Simulation summary

crystal; system; method; remark; result
(101) surface of α-cristobalite SiO2 with a single-silanol density of 4.9 nm⁻²; "etch step (*O)2Si(OH)2 + H2O(g) + NH3(g) → (*O)Si(OH)3 + *OH + NH3(g) (H2O breaking the Si-O back bond, with NH3 as the proton's relay; once the site has reacted with 1 H2O), in-plane cell area of 1.63 nm²"; HSE06-D3(BJ)//r²SCAN+rVV10 with a ωB97M-V cluster correction; "r2SCAN+rVV10 missed its lab check on barriers; a higher saddle may lie on the way; the saddle covers only a later part of the step"; "activation barrier (from the adsorbed state) 1.01 eV; transition-state energy (relative to the separated reactants) -0.28 eV"
amorphous InGaZnO4 quenched at 3 K/ps; "Ga atom (neighbours O at 1.81, 1.82 and 1.86 Å; H at 1.61 Å; nearest metal Zn at 2.98 Å; 1.61 Å from the defect) at an O vacancy holding one H (charge +1; as H on metal; the missing O was bonded to 2 Ga and 1 Zn; nearest metals Ga at 1.7 Å, Zn at 1.8 Å, Ga at 2.1 Å, Zn at 3.6 Å and In at 3.6 Å)"; LAK ΔSCF on r²SCAN geometries; "not checked against measurements; a learned potential made the glass; includes a lasting rearrangement of the glass; without the cell's charged background, about 0.2 eV higher per unit of positive charge"; core-level Ga 2p binding-energy shift (relative to its element's mean in the defect-free film) -0.07 eV